1. InGa7Se4S4 (space group Cm, monoclinic), uniaxially strained by -1% along [010]: PBE+D3(BJ) mean lateral strain ε_lat 0.197 %
2. Co2Ni2CuPd (space group P3m1, trigonal), uniaxially strained by -1% along [0001]: PBE mean lateral strain ε_lat 0.243 %
3. copper silver selenide (AgCuSe) (space group P4/nmm, tetragonal), uniaxially strained by +1% along [110]: PBEsol mean lateral strain ε_lat -0.435 %
4. Ti2GaAl (space group Pmm2, orthorhombic), uniaxially strained by +3% along [100]: LDA mean lateral strain ε_lat -0.853 %
5. In3GaTe4 (space group I422, tetragonal), uniaxially strained by -0.8% along [001]: PBEsol mean lateral strain ε_lat 0.233 %
6. Al5C3N (space group P63/mmc, hexagonal), uniaxially strained by -1% along [0001]: PBEsol mean lateral strain ε_lat 0.171 %
7. InGa2AlO6 (space group R3, rhombohedral), uniaxially strained by -1% along [0001]: PBE mean lateral strain ε_lat 0.218 %
8. scandium aluminate (ScAlO3) (space group R32, rhombohedral), uniaxially strained by -1.2% along [0001]: PBE mean lateral strain ε_lat 0.282 %
9. MgZn3Te4 (space group I-42m, tetragonal), uniaxially strained by -0.8% along [110]: PBEsol mean lateral strain ε_lat 0.242 %
10. TaWMo2N4 (space group P3m1, trigonal), uniaxially strained by -1% along [0001]: PBEsol mean lateral strain ε_lat 0.263 %
11. Sn2GeSi (space group R3m), -3% uniaxial strain along [0001]: LDA mean lateral strain ε_lat 0.912 %
12. Li2TiWO6 (space group R3, rhombohedral), uniaxially strained by -1.2% along [0001]: PBE mean lateral strain ε_lat 0.291 %
13. 19H-silicon carbide, uniaxially strained by +1.5% along [0001]: PBEsol mean lateral strain ε_lat -0.131 %
14. Ag3Cd (space group P63/mmc, hexagonal), uniaxially strained by +1% along [11-20]: PBEsol mean lateral strain ε_lat -0.363 %
15. Sr3MgPtO6 (space group R-3c, rhombohedral), uniaxially strained by -1.6% along [1-100]: PBE mean lateral strain ε_lat 0.421 %
16. In2Ga5AlP8 (space group P3m1, trigonal), uniaxially strained by +2% along [1-100]: PBEsol mean lateral strain ε_lat -0.456 %
17. TlCu4Se3 (space group P4/mmm, tetragonal), uniaxially strained by -3% along [001]: PBEsol mean lateral strain ε_lat 1.304 %
18. Zr10CrSb5 (space group I422, tetragonal), uniaxially strained by -1% along [110]: PBEsol mean lateral strain ε_lat 0.268 %
19. α-zirconium, uniaxially strained by +1% along [11-20]: PBE mean lateral strain ε_lat -0.310 %
20. NiAs-type CrTe (space group P63/mmc), +2% uniaxial strain along [11-20]: r²SCAN mean lateral strain ε_lat -0.731 %
21. HfNbO4 (space group R-3m), +2.4% uniaxial strain along [0001]: r²SCAN mean lateral strain ε_lat -0.901 %
22. Ru4Ir3 (space group P3m1), +1.5% uniaxial strain along [11-20]: PBEsol mean lateral strain ε_lat -0.362 %
23. Cd5S4Te (space group R3m, rhombohedral), uniaxially strained by -0.75% along [0001]: PBEsol mean lateral strain ε_lat 0.234 %
24. Ba3TaTi2O9 (space group P4/mmm, tetragonal), uniaxially strained by +2% along [110]: PBE mean lateral strain ε_lat -0.504 %